Computed values

crystal; system; method; remark; binding energy offset of the hafnium 4f7/2 photoemission peak from the substrate's own peak [eV]; initial-state part of BE(Hf 4f7/2) − BE(substrate Hf 4f7/2) [eV]; Hf 4f7/2 core-level shift from the substrate line (final-state part only) [eV]
hydroxyl-covered monoclinic HfO2(-111) with OH densities of 2.3 nm⁻² (terminal) and 2.3 nm⁻² (bridging); "surface Hf atom (bonded to 6 O and H; 1.6 Å below the adsorbate-free surface's top heavy atom) beside the adsorbed product of the step O-Hf(NEtMe)3* → O-HfH(NEtMe)2* + MeN=CHMe (earlier: Hf(NEtMe)4 binds at O-H and loses NEtMe as HNEtMe), adsorbed at an areal density of 0.76/nm²"; r2SCAN ΔSCF on r2SCAN+rVV10 geometries; "its lab check passed, but had no case like this; the product may have lower forms; less sure for a transition metal in a compound"; -0.04; -0.07; 0.03